Simulation summary

Formula, Space group, Case, Functional, Remark, Result
Cs2ThBr5I, "I4mm, tetragonal", "neutral I self-interstitial (I(i)), 36-site supercell", r2SCAN+D3(BJ)-ATM, -, net spin moment of the cell 1 μB; largest spin moment on one atom 0.605 μB
MgZn5S3Te3, "P3m1, trigonal", "neutral Zn on the Te site (Zn(Te)) (site 1 of 3), 36 atoms per supercell, pure elements as reference", DFT (LDA), doubtful: it includes the strain energy of another functional's geometry, formation energy 3.5 eV
RbInP(010) surface, "C2/m, monoclinic", film thickness 10.4 Å, DFT-HSE06, -, surface energy 0.5 J/m2
Zr3Sn(001) surface, "Cmcm, orthorhombic", film thickness 7.7 Å, PET-OMat-S (machine-learned potential), -, surface energy 1.3 J/m2
ScAlCl6, "R3, rhombohedral", -, DFT (LDA), -, volume 22 Å³/atom
HfZrBi(110) surface, "I4mm, tetragonal", film thickness 10.6 Å, MACE-MPA-0 (machine-learned potential), -, surface energy 1.1 J/m2
Ti2Mo8Ge3Si3, P1, "neutral Si vacancy (site 2 of 2), 32-atom cell, from the pure elements", r2SCAN+SOC, doubtful: it includes the strain energy of another functional's geometry, formation energy 3.2 eV
BaPdTe, "P63/mmc, hexagonal", "neutral missing Te atom (v(Te)), 24 atoms per supercell, pure elements as reference", PET-OMat-S (machine-learned potential), -, formation energy 3.9 eV
BaAlSnH, -, "(11-20) film, thickness ≈ 11 Å, indices referred to the ordered cell, Cl substituted for the outermost H", DFT-PBEsol, -, ionization potential 4.1 eV
Mg5Sc3, "I4/mmm, tetragonal", -, MACE-MPA-0 (machine-learned potential), -, formation energy 0.0 eV/atom
Hf4Ta2Al3C3, "C2/c, monoclinic", "neutral missing Al atom (v(Al)) (8-fold site), 24 atoms per supercell, pure elements as reference", DFT-HSE06, doubtful: it includes the strain energy of another functional's geometry, formation energy 3.3 eV
NbN, I41md, "(110) surface, 6.1 Å film", DFT-r2SCAN, -, ionization potential 2.9 eV